{"formula": "AsS2Sc3Se4", "sg": "Cm, no. 8", "case": "+0.75% uniaxial strain along [010]", "xc": "rVV10", "wavenumber of the lowest-lying optical phonon at the Brillouin zone centre (negative if imaginary) [1/cm]": 60.05}
{"formula": "PtS2Se2Ti", "sg": "P-3m1, no. 164", "case": "at 4.5 GPa", "xc": "rVV10", "wavenumber of the lowest-lying optical phonon at the Brillouin zone centre (negative if imaginary) [1/cm]": 48.74}
{"formula": "AgAl2Cu", "sg": "Pmm2, no. 25", "xc": "PET-OMAD-S (machine-learned potential)", "wavenumber of the lowest-lying optical phonon at the Brillouin zone centre (negative if imaginary) [1/cm]": 36.84}
{"formula": "GeO2SiSr6", "sg": "Imm2, no. 44", "case": "at 0.5 GPa", "xc": "GGA-PBEsol", "wavenumber of the lowest-lying optical phonon at the Brillouin zone centre (negative if imaginary) [1/cm]": 14.08}
{"formula": "FrGaO2", "sg": "I-42d, no. 122", "case": "-3.6% biaxial strain in the (001) plane, other dimensions held", "xc": "r²SCAN+D3(BJ)-ATM", "wavenumber of the lowest-lying optical phonon at the Brillouin zone centre (negative if imaginary) [1/cm]": 35.80, "direction-averaged optical dielectric constant": 3.596, "mean long-wavelength refractive index": 1.896, "signed birefringence (nε − nω)": -0.012}
{"formula": "NbRuIrCo", "sg": "Pmmm", "xc": "GGA-PBEsol", "wavenumber of the lowest-lying optical phonon at the Brillouin zone centre (negative if imaginary) [1/cm]": 145.8}
{"formula": "HfSeTe", "sg": "P3m1, no. 156", "case": "+3% biaxial strain in the (0001) plane, other dimensions held", "xc": "optB88-vdW", "wavenumber of the lowest-lying optical phonon at the Brillouin zone centre (negative if imaginary) [1/cm]": 79.73}
{"formula": "CuInSr", "sg": "C2/m, no. 12", "xc": "GGA-PBEsol", "wavenumber of the lowest-lying optical phonon at the Brillouin zone centre (negative if imaginary) [1/cm]": 70.34, "EPC constant λ": 0.447, "electron mean free path λ (300 K) [nm]": 5.765}
{"formula": "BiSbAs2", "sg": "R3m", "xc": "rVV10", "wavenumber of the lowest-lying optical phonon at the Brillouin zone centre (negative if imaginary) [1/cm]": 37.85}
{"formula": "GeV5", "sg": "Cmmm, no. 65", "xc": "GGA-PBEsol", "wavenumber of the lowest-lying optical phonon at the Brillouin zone centre (negative if imaginary) [1/cm]": 124.1, "EPC constant λ": 0.502, "electron mean free path λ (300 K) [nm]": 2.902}
{"formula": "AlHf4Ni", "sg": "I422, no. 97", "xc": "HSE", "wavenumber of the lowest-lying optical phonon at the Brillouin zone centre (negative if imaginary) [1/cm]": 27.49}
{"formula": "CoNi2Pt2", "sg": "I4mm, no. 107", "xc": "SevenNet-l3i5 (machine-learned potential)", "wavenumber of the lowest-lying optical phonon at the Brillouin zone centre (negative if imaginary) [1/cm]": 71.34}
{"formula": "TaVIr2", "sg": "I-4m2", "case": "on the lattice of TaCoIr2", "xc": "r²SCAN", "wavenumber of the lowest-lying optical phonon at the Brillouin zone centre (negative if imaginary) [1/cm]": 129.7}
{"formula": "ScCu2GaO4", "sg": "P-3m1", "xc": "PET-OMat-S+D3(BJ) (machine-learned potential)", "wavenumber of the lowest-lying optical phonon at the Brillouin zone centre (negative if imaginary) [1/cm]": 43.11, "isotropic average of the lattice thermal conductivity tensor at 300 K [W/(m K)]": 12.33, "lattice thermal conductivity perpendicular to the c axis at 300 K [W/(m K)]": 10.55, "κL,c(300 K) [W/(m K)]": 15.88, "average lattice thermal conductivity of the isotopically pure crystal at 300 K [W/(m K)]": 12.48}
{"formula": "Co2MoTa2V", "sg": "C2/m, no. 12", "xc": "GGA-PBEsol", "wavenumber of the lowest-lying optical phonon at the Brillouin zone centre (negative if imaginary) [1/cm]": 75.17}
{"formula": "TaAs", "sg": "P-62m", "xc": "optB88-vdW", "wavenumber of the lowest-lying optical phonon at the Brillouin zone centre (negative if imaginary) [1/cm]": 30.52}
{"formula": "Mo3Pd2V3", "sg": "R32, no. 155", "xc": "PET-OMat-S (machine-learned potential)", "wavenumber of the lowest-lying optical phonon at the Brillouin zone centre (negative if imaginary) [1/cm]": 79.76}
{"formula": "Ca4CdSe6Sr", "sg": "C2/m, no. 12", "xc": "PET-OMAD-S (machine-learned potential)", "wavenumber of the lowest-lying optical phonon at the Brillouin zone centre (negative if imaginary) [1/cm]": 57.91}
{"formula": "BaIPb", "sg": "R-3m, no. 166", "case": "+3% uniaxial strain along [11-20], other dimensions held", "xc": "MACE-MPA-0+D3(BJ) (machine-learned potential)", "wavenumber of the lowest-lying optical phonon at the Brillouin zone centre (negative if imaginary) [1/cm]": 32.72}
{"formula": "cristobalite-type NOP", "sg": "I2_12_12_1, no. 24", "case": "-1% biaxial strain in the (010) plane", "xc": "PET-MAD-S 1.6 (machine-learned potential)", "wavenumber of the lowest-lying optical phonon at the Brillouin zone centre (negative if imaginary) [1/cm]": 227.0, "isotropic average of the lattice thermal conductivity tensor at 300 K [W/(m K)]": 54.52, "average lattice thermal conductivity of the isotopically pure crystal at 300 K [W/(m K)]": 54.59}
{"formula": "W2NiAl3", "sg": "R-3m", "case": "-4.5% uniaxial strain along [0001], other dimensions held", "xc": "GGA-PBEsol", "wavenumber of the lowest-lying optical phonon at the Brillouin zone centre (negative if imaginary) [1/cm]": 126.8}
{"formula": "Ga3InP2Sb2", "sg": "R3m, no. 160", "xc": "PET-OMat-S (machine-learned potential)", "wavenumber of the lowest-lying optical phonon at the Brillouin zone centre (negative if imaginary) [1/cm]": 30.56}
{"formula": "C3SiTiV", "sg": "P3m1, no. 156", "xc": "MACE-MPA-0 (machine-learned potential)", "wavenumber of the lowest-lying optical phonon at the Brillouin zone centre (negative if imaginary) [1/cm]": 77.14}
{"formula": "Fe2MnNi", "sg": "I4/mmm, no. 139", "case": "+1% biaxial strain in the (001) plane", "xc": "GGA-PBEsol", "remark": "doubtful", "wavenumber of the lowest-lying optical phonon at the Brillouin zone centre (negative if imaginary) [1/cm]": 194.8}
{"formula": "AlCl6Cs2Li", "sg": "Fm-3m, no. 225", "xc": "r²SCAN", "wavenumber of the lowest-lying optical phonon at the Brillouin zone centre (negative if imaginary) [1/cm]": 61.75, "direction-averaged optical dielectric constant": 2.865, "mean long-wavelength refractive index": 1.693, "signed birefringence (nε − nω)": 0.000}
{"formula": "Zn4S3Se", "sg": "P-4m2", "case": "at 16 GPa", "xc": "r²SCAN", "wavenumber of the lowest-lying optical phonon at the Brillouin zone centre (negative if imaginary) [1/cm]": 50.37, "direction-averaged optical dielectric constant": 5.744, "mean long-wavelength refractive index": 2.397, "signed birefringence (nε − nω)": -0.003}
{"formula": "Pd3In", "sg": "Pm-3m", "case": "-1.5% biaxial strain in the (111) plane", "xc": "GGA-PBEsol", "wavenumber of the lowest-lying optical phonon at the Brillouin zone centre (negative if imaginary) [1/cm]": 126.7}
{"formula": "Au7Cu", "sg": "Fmmm, no. 69", "xc": "EAM (force field)", "wavenumber of the lowest-lying optical phonon at the Brillouin zone centre (negative if imaginary) [1/cm]": 50.92}
{"formula": "TeOBr2I2", "sg": "C2/m", "xc": "r²SCAN+rVV10", "wavenumber of the lowest-lying optical phonon at the Brillouin zone centre (negative if imaginary) [1/cm]": -239.0}
{"formula": "SnPtS3Se", "sg": "Cm", "case": "+3% uniaxial strain along [001], other dimensions held", "xc": "rVV10", "wavenumber of the lowest-lying optical phonon at the Brillouin zone centre (negative if imaginary) [1/cm]": 84.63}
{"formula": "O2Ti", "sg": "Pmmn, no. 59", "xc": "r²SCAN", "wavenumber of the lowest-lying optical phonon at the Brillouin zone centre (negative if imaginary) [1/cm]": 97.30}
{"formula": "SrLaCu", "sg": "Cmcm", "xc": "GGA-PBEsol", "wavenumber of the lowest-lying optical phonon at the Brillouin zone centre (negative if imaginary) [1/cm]": 43.89}